Computed values

At the a fit to the RPA's screening (on r2SCAN's bands) level, tetragonal RhNbO4 (I4_1md, No. 109) shows an inverse screening length of 1.44 Å⁻¹.